Calculated properties

Calculations on carbon trapped by the titanium vacancy in intermetallic CoTi in Pm$\bar{3}$m, no. 221 (2 Co and 4 Ti around C, after a single Co atom has migrated from its regular site to one normally occupied by Ti) with r2SCAN (remark: run without spin, though r2SCAN and PBEsol would make the crystal ferromagnetic) yield a Bader charge of C of -1.65 e and a Bader volume of C of 10.3 Å³. With r²SCAN on r²SCAN+rVV10 geometries, we obtain for a C atom (bonded to H, N and C; one of 2 alike) of intact adsorbed pyridine on hydroxylated anatase TiO$_{2}$(001) at a terminal OH coverage of 4.7 nm⁻² (adsorbate coverage of 0.78 per nm²) (remark: the real surface's full reconstruction is left out) a Bader charge of C (ground state) of 0.41 e, a Bader charge of C (with the core hole, counting its charge) of -0.71 e and an adsorbate's gain of Bader electrons with the core hole (which overstates the charge transfer) of 0.13. With r²SCAN on r²SCAN+rVV10 geometries, we obtain for a C atom (bonded to 2 H, C and P) of intact adsorbed BuPO3H2 on bare Cu(111) (coverage 0.67 per nm²) a Bader charge of C (ground state) of -0.66 e, a Bader charge of C (with the core hole, counting its charge) of -1.41 e and an adsorbate's gain of Bader electrons with the core hole (which overstates the charge transfer) of 0.30. Calculations on vanadium incorporated on the Si sublattice next to Si on the C site in 4H-SiC (4H, q = +3, C site (4 × Si at 1.88–1.90 Å)) with r2SCAN yield a Bader charge of C (one atom 3.5 Å from the defect's centre) of -2.66 e, a Bader charge of C (mean over 2 atoms 3.7 Å from the defect's centre) of -2.70 e and a Bader charge of C (one atom 3.8 Å from the defect's centre) of -2.70 e. Calculations on a C atom (in C6H13O3V; bonded to 3 H and C; C-C 1.49 Å; one of 2 alike) of the adsorbed product of the step O-VO(OiPr)2* + H → O-VO(OiPr)(OCMe2)* + H2 (earlier: VO(OiPr)3 binds at O-H and loses OiPr as iPrOH) on OH-terminated α-cristobalite SiO$_{2}$(101) bearing 4.9 single Si–OH groups per square nanometer (adsorbate coverage of 0.61 per nm²) with r²SCAN on r²SCAN+rVV10 geometries (remark: the product may have lower forms; less sure, as electrons probably drifted into a level that the hole pulls down) yield a Bader charge of C (with the core hole, counting its charge) of -1.14 e and an adsorbate's gain of Bader electrons with the core hole (which overstates the charge transfer) of 0.10. Calculations on a C atom (bonded to 2 H and 2 C; one of 2 alike) of intact adsorbed BuSH on pristine ($\bar{1}$11) facet of m-ZrO$_{2}$ (adsorbate coverage of 0.75 per nm²) with r²SCAN on r²SCAN+rVV10 geometries (remark: at best metastable, as a reacted form is lower) yield a Bader charge of C (ground state) of 0.09 e, a Bader charge of C (with the core hole, counting its charge) of -1.06 e, an adsorbate's gain of Bader electrons with the core hole (which overstates the charge transfer) of 0.09 and a range of the initial-state C 1s shifts over the like atoms (highest less lowest) of 0.25 eV. With r²SCAN on r²SCAN+rVV10 geometries, we obtain for a C atom (in C6O6W; bonded to O and W, and to N of the surface) of reacted W(CO)6 (turned into C6H2NO6W (with NH2 from the slab, on Hf)) on aminated m-HfO$_{2}$(001) with 3.8 bridging NH$_{2}$/nm² and 3.8 bridging OH/nm² (adsorbate coverage of 0.95 per nm²) (remark: the surface is metastable, as it has a lower form; other products may be lower; less sure, as electrons probably drifted into a level that the hole pulls down) a Bader charge of C (with the core hole, counting its charge) of 0.16 e and an adsorbate's gain of Bader electrons with the core hole (which overstates the charge transfer) of 0.86. With r²SCAN on r²SCAN+rVV10 geometries, we obtain for a C atom (bonded to 3 F and C; C-F 1.33 to 1.36 Å, C-C 1.53 Å) of intact adsorbed hexafluoroacetylacetone (enol) on clean GaAs(110) (adsorbate coverage of 0.74 per nm²) (remark: less sure, as electrons probably drifted into a level that the hole pulls down) a Bader charge of C (with the core hole, counting its charge) of 0.87 e and an adsorbate's gain of Bader electrons with the core hole (which overstates the charge transfer) of 0.30. Calculations on a C atom (in CHO2; bonded to H and 2 O) of reacted HCOOH (split into CHO2 (on Ga) and H (on O)) on bare (010) β-Ga$_{2}$O$_{3}$ (adsorbate coverage of 0.73 per nm²) with r²SCAN on r²SCAN+rVV10 geometries (remark: the surface is metastable, as it has a lower form; other products may be lower) yield a Bader charge of C (ground state) of 1.67 e. With r²SCAN on r²SCAN+rVV10 geometries, we obtain for a C atom (bonded to 2 H, C and Zn, and to Ta of the surface; one of 2 alike) of intact adsorbed ZnEt2 on bare cubic TaN(100), distorted (coverage 0.65 per nm²) (remark: the thin slab distorts; the surface is metastable, as it has a lower form) a Bader charge of C (ground state) of -0.36 e, a Bader charge of C (with the core hole, counting its charge) of -1.16 e and an adsorbate's gain of Bader electrons with the core hole (which overstates the charge transfer) of 0.44. Calculations on a C atom (in C14H17Ru; bonded to 2 H and 2 C; one of 2 alike) of reacted Ru(EtCp)2 (split into C14H17Ru (on Ta) and H (on Ta)) on bare Ta(110) (coverage 0.81 per nm²) with r²SCAN on r²SCAN+rVV10 geometries (remark: other products may be lower) yield a Bader charge of C (ground state) of 0.05 e and a range of the initial-state C 1s shifts over the like atoms (highest less lowest) of 0.12 eV. With r²SCAN on r²SCAN+rVV10 geometries, we obtain for a C atom (bonded to O, and to Ge of the surface) of intact adsorbed CO on bare Ge(100) p(2×2) surface with tilted dimers (adsorbate coverage of 0.78 per nm²) a Bader charge of C (ground state) of 0.91 e. With r²SCAN on r²SCAN+rVV10 geometries, we obtain for a C atom (in C2H5; bonded to 2 H and C, and to Ti of the surface) of the adsorbed product of the step GaEt3 → GaEt2* + Et* on clean TiN(100) (adsorbate coverage of 0.86 per nm²) (remark: the product may have lower forms) a Bader charge of C (ground state) of -0.31 e, a Bader charge of C (with the core hole, counting its charge) of -1.14 e and an adsorbate's gain of Bader electrons with the core hole (which overstates the charge transfer) of 0.60. Calculations on an extra C atom in amorphous Ru37Ta37N26 (in one cell, at the most stable site, with nearby atoms Ru 2.08, Ta 2.08, Ru 2.10, Ru 2.11, Ta 2.24, Ta 2.28 Å away) with r2SCAN (remark: a learned potential made the glass) yield a Bader charge of C of -1.35 e, a rough partial volume of C of 2.6 Å³ and a largest displacement of a host atom (one of Ta) of 0.49 Å. With r²SCAN on r²SCAN+rVV10 geometries, we obtain for a C atom (in C2H3O2; bonded to 2 O and C) of reacted acetic acid (split into C2H3O2 (on Al) and H (on O)) on clean α-Al$_{2}$O$_{3}$(1$\bar{1}$02) slab (adsorbate coverage of 0.82 per nm²) (remark: other products may be lower) a Bader charge of C (ground state) of 1.67 e. With r²SCAN on r²SCAN+rVV10 geometries, we obtain for a C atom (in C12H9Co2O6; bonded to O and Co; C-O 1.23 Å, C-Co 1.66 Å) of reacted dicobalt hexacarbonyl tert-butylacetylene (split into C12H9Co2O6 (on N and Si) and H (on N)) on bare (0001) β-Si$_{3}$N$_{4}$ (adsorbate coverage of 0.67 per nm²) (remark: the surface is metastable, as it has a lower form; other products may be lower; less sure, as electrons probably drifted into a level that the hole pulls down) a Bader charge of C (with the core hole, counting its charge) of 0.07 e and an adsorbate's gain of Bader electrons with the core hole (which overstates the charge transfer) of 0.31.